Calculated properties

r²SCAN+rVV10 run on t-ZrO₂ (101) slab in vacuum (P42/nmc, 6 cation layers), indexing cell: 3.6 × 3.6 × 5.2 Å, surfaces: bare, defects per 45 Å² cell: 2 Lu_Zr and 1 V_O, dopant position: second cation layer (remark: not checked against measurements) finished: Lu incorporation energy from bixbyite Lu₂O₃ with monoclinic ZrO₂ formed = -0.415 eV per Lu, ΔE_vac(doped) − ΔE_vac(undoped) with ΔE_vac taken as dopant-side face minus far face = -0.96 eV